crystal  space group  functional  result
AlWO4  No. 12  LDA  absorption length at 30.4 nm (TDDFT) 19.2 nm; absorption length at 58.4 nm (TDDFT) 5.9 nm; reflectance at a wavelength of 30.4 nm from time-dependent density functional theory 0.63 %; reflectance at a wavelength of 58.4 nm from time-dependent density functional theory 17.5 %
Re3B4C  No. 187  LDA  absorption length at 30.4 nm (TDDFT) 42.1 nm; absorption length at 58.4 nm (TDDFT) 4.9 nm; reflectance at a wavelength of 30.4 nm from time-dependent density functional theory 0.75 %; reflectance at a wavelength of 58.4 nm from time-dependent density functional theory 46.1 %
RbAuCl3  Pm-3m  r2SCAN  absorption length at 30.4 nm (TDDFT) 31.9 nm; absorption length at 58.4 nm (TDDFT) 9.0 nm; reflectance at a wavelength of 30.4 nm from time-dependent density functional theory 0.62 %; reflectance at a wavelength of 58.4 nm from time-dependent density functional theory 9.4 %; absorption length ratio L_abs(30.4 nm)/L_abs(58.4 nm) 3.6
HfRh6Si3P  No. 187  LDA  absorption length at 30.4 nm (TDDFT) 12.9 nm; absorption length at 58.4 nm (TDDFT) 7.6 nm; reflectance at a wavelength of 30.4 nm from time-dependent density functional theory 1.61 %; reflectance at a wavelength of 58.4 nm from time-dependent density functional theory 21.3 %
strontium hydride chloride (SrHCl)  No. 129  LDA  absorption length at 30.4 nm (TDDFT) 42.2 nm; absorption length at 58.4 nm (TDDFT) 11.4 nm; reflectance at a wavelength of 30.4 nm from time-dependent density functional theory 0.86 %; reflectance at a wavelength of 58.4 nm from time-dependent density functional theory 4.2 %; absorption length ratio L_abs(30.4 nm)/L_abs(58.4 nm) 3.7
BaBe2Cl6  C2  LDA  absorption length at 30.4 nm (TDDFT) 159.2 nm; absorption length at 58.4 nm (TDDFT) 7.9 nm; reflectance at a wavelength of 30.4 nm from time-dependent density functional theory 0.49 %; reflectance at a wavelength of 58.4 nm from time-dependent density functional theory 15.6 %; absorption length ratio L_abs(30.4 nm)/L_abs(58.4 nm) 20.3
WAl3B8  No. 191  r2SCAN  absorption length at 30.4 nm (TDDFT) 50.1 nm; absorption length at 58.4 nm (TDDFT) 9.3 nm; reflectance at a wavelength of 30.4 nm from time-dependent density functional theory 0.54 %; reflectance at a wavelength of 58.4 nm from time-dependent density functional theory 38.9 %
rocksalt hafnium nitride  -  LDA  absorption length at 30.4 nm (TDDFT) 6.1 nm; absorption length at 58.4 nm (TDDFT) 6.7 nm; reflectance at a wavelength of 30.4 nm from time-dependent density functional theory 3.72 %; reflectance at a wavelength of 58.4 nm from time-dependent density functional theory 21.1 %
wurtzite magnesium sulfide  No. 186  LDA  absorption length at 30.4 nm (TDDFT) 540.2 nm; absorption length at 58.4 nm (TDDFT) 30.9 nm; reflectance at a wavelength of 30.4 nm from time-dependent density functional theory 0.07 %; reflectance at a wavelength of 58.4 nm from time-dependent density functional theory 3.1 %; absorption length ratio L_abs(30.4 nm)/L_abs(58.4 nm) 17.5
WRu2B5  No. 164  LDA  absorption length at 30.4 nm (TDDFT) 24.9 nm; absorption length at 58.4 nm (TDDFT) 5.7 nm; reflectance at a wavelength of 30.4 nm from time-dependent density functional theory 0.88 %; reflectance at a wavelength of 58.4 nm from time-dependent density functional theory 39.5 %
AlHS2  Pmn21  LDA  absorption length at 30.4 nm (TDDFT) 335.8 nm; absorption length at 58.4 nm (TDDFT) 21.1 nm; reflectance at a wavelength of 30.4 nm from time-dependent density functional theory 0.23 %; reflectance at a wavelength of 58.4 nm from time-dependent density functional theory 9.5 %; absorption length ratio L_abs(30.4 nm)/L_abs(58.4 nm) 15.9
alpha-molybdenum diboride  No. 191  LDA  absorption length at 30.4 nm (TDDFT) 10.1 nm; absorption length at 58.4 nm (TDDFT) 6.3 nm; reflectance at a wavelength of 30.4 nm from time-dependent density functional theory 2.05 %; reflectance at a wavelength of 58.4 nm from time-dependent density functional theory 34.3 %
LiHCl2  No. 31  LDA  absorption length at 30.4 nm (TDDFT) 347.3 nm; absorption length at 58.4 nm (TDDFT) 12.0 nm; reflectance at a wavelength of 30.4 nm from time-dependent density functional theory 0.28 %; reflectance at a wavelength of 58.4 nm from time-dependent density functional theory 8.6 %; absorption length ratio L_abs(30.4 nm)/L_abs(58.4 nm) 29.1
LiZr2S4  No. 10  LDA  absorption length at 30.4 nm (TDDFT) 18.6 nm; absorption length at 58.4 nm (TDDFT) 17.5 nm; reflectance at a wavelength of 30.4 nm from time-dependent density functional theory 0.83 %; reflectance at a wavelength of 58.4 nm from time-dependent density functional theory 10.8 %; absorption length ratio L_abs(30.4 nm)/L_abs(58.4 nm) 1.1
Mo3Tc  Fm-3m  LDA  absorption length at 30.4 nm (TDDFT) 5.0 nm; absorption length at 58.4 nm (TDDFT) 5.5 nm; reflectance at a wavelength of 30.4 nm from time-dependent density functional theory 5.49 %; reflectance at a wavelength of 58.4 nm from time-dependent density functional theory 40.7 %
LiBCl4  P-42c  LDA  absorption length at 30.4 nm (TDDFT) 297.7 nm; absorption length at 58.4 nm (TDDFT) 11.4 nm; reflectance at a wavelength of 30.4 nm from time-dependent density functional theory 0.29 %; reflectance at a wavelength of 58.4 nm from time-dependent density functional theory 8.6 %; absorption length ratio L_abs(30.4 nm)/L_abs(58.4 nm) 26.1